Computed values

Task: estimate the r²SCAN result for a Zn atom (neighbours O at 1.87, 1.99, 2.02 and 2.03 Å; nearest metal Zn at 2.95 Å; 4.84 Å from the defect) at an O vacancy holding one H (charge 0; as H on metal; the missing O was bonded to 2 Ga and 1 Zn; nearest metals In at 1.9 Å, Zn at 2.2 Å, Ga at 2.7 Å, In at 3.0 Å and Ga at 3.1 Å) in amorphous InGaZnO_x (In/Ga/Zn molar ratio 1/1/2) (remark: a learned potential made the glass; it may ionize in a larger cell; this form is never the stable one in HSE06).
Answer: s-channel spin population in the atom's projector augmented-wave sphere 0.004 electrons, α minus β p-electron population in the atom's PAW sphere 0.003 electrons and spin-up minus spin-down d occupation in the atom's PAW sphere 0.003 electrons

Q: What does scalar-relativistic r2SCAN give for the isolated neutral Zn–Pb diatomic system (unrestricted formalism, lowest electronic state obtained)?
A: The 2M_S at R = 1.6 Å is 2, the 2M_S at R = 1.8 Å is 2, the 2M_S at R = 2 Å is 2, the 2M_S at R = 2.2 Å is 2 and the 2M_S at R = 2.4 Å is 2.